Computed values

EV93 run on orthorhombic Mg2HgSe2Te (Cmc21) (remark: doubtful) finished: conduction-band effective mass = 0.21 mₑ
r²SCAN run on monoclinic Ag4Cu3 (001) (C2/m), 7.5 Å slab finished: E_vac − E_F = 4.04 eV
vdW-DF-cx run on monoclinic CaOF (C2/m), N-on-O substitution (NO), 12.5% N doping finished: total spin magnetic moment of the cell = 1 μ_B, highest spin magnetic moment among all atomic sites = 0.638 μ_B
LDA (VWN) run on monoclinic IrCo3Ni4 (C2/m), neutral Co-on-Ir antisite (CoIr), calculated in a cell of 32 atoms finished: density of electronic states g(E) within roughly 0.4 eV on either side of the Fermi level = 1.299 states/eV per atom, spin polarization near E_F = -49.63 %, total spin magnetic moment of the cell = 32.13 μ_B, highest spin magnetic moment among all atomic sites = 1.694 μ_B